Calculated properties

## SnSi4 (Cm), neutral tin-on-silicon antisite defect (Sn_Si) (site 4 of 5), 30 atoms per supercell
DFT (PBEsol) results
theoretical energy separation between the highest filled and lowest empty states: 0.000 eV

## InGa3BP5 (R3m)
SG4 results
theoretical energy separation between the highest filled and lowest empty states: 0.180 eV

## SnHgCu2S4 (Pmn21), sulfur-site arsenic (As_S) (site 3 of 3), 6.25% As doping
vdW-DF results
theoretical energy separation between the highest filled and lowest empty states: 0.000 eV

## ZnPbS2 (P3m1), sulfur-site chlorine (Cl_S) (site 4 of 4), 1/16 substitution
r2SCAN+D3(BJ) results
remark: doubtful
theoretical energy separation between the highest filled and lowest empty states: 0.058 eV

## wurtz-stannite HgCu2SiSe4, silicon-site tin (Sn_Si), 1/4 substitution
SCAN+rVV10 results
theoretical energy separation between the highest filled and lowest empty states: 0.064 eV

## AlGa7As8 (R3)
hybrid DFT (HSE06) results
theoretical energy separation between the highest filled and lowest empty states: 0.187 eV

## AlGa2BP4 (P3m1), neutral phosphorus-on-aluminum antisite defect (P_Al), 32 atoms per supercell
hybrid DFT (HSE06) results
theoretical energy separation between the highest filled and lowest empty states: 0.000 eV

## ZnHg3MgTe5 (Cm), neutral missing mercury atom (v_Hg) (site 1 of 3), 30 atoms per supercell
vdW-DF3-opt2 results
theoretical energy separation between the highest filled and lowest empty states: 0.000 eV

## alpha-zinc phosphide, zinc-site iridium (Ir_Zn) (site 1 of 3), 1/24 substitution
DFT (r2SCAN) results
theoretical energy separation between the highest filled and lowest empty states: 0.000 eV

## La7Rh3 (P63mc)
hybrid DFT (HSE06) results
theoretical energy separation between the highest filled and lowest empty states: 0.000 eV

## Sc3Y5Sb8 (R-3m)
hybrid DFT (HSE06) results
theoretical energy separation between the highest filled and lowest empty states: 0.000 eV

## Sn7SiGe8 (P1), As substituting for Ge (site 2 of 8), 1 in 16
hybrid DFT (HSE06) results
remark: doubtful: the cell isn't fully relaxed
theoretical energy separation between the highest filled and lowest empty states: 0.000 eV